Computed values

## clean Ru(0001) surface, reaction Ru(tmm)(CO)3 → C7H5O3Ru* + H* (by C-H scission; Ru(tmm)(CO)3 = tricarbonyl(trimethylenemethane)ruthenium) at a full inhibitor layer of imidazole (bound by imidazole → C3H3N2* + ½ H2; 4.4 per nm²), 1.57 nm² cell
r2SCAN+rVV10 results
remark: not checked against measurements; the inhibitors move aside, over an unknown barrier; the top may be a constrained point on the way into the layer
transition-state energy (relative to the separated reactants): 0.56 eV
shift of the transition-state energy by the inhibitor (inhibited less uninhibited surface, each at its best site): 4.19 eV

## clean Cu(100) surface, bis(ethylcyclopentadienyl)ruthenium adsorbed on a full inhibitor layer of (dimethylamino)trimethylsilane (bound by SiMe3(NMe2) → SiC5H14N* + ½ H2; 2.0 per nm²), 1.01 nm² cell
r2SCAN+rVV10 results
remark: not checked against measurements; crowded by its periodic images
molecular adsorption energy (negative if bound): -0.81 eV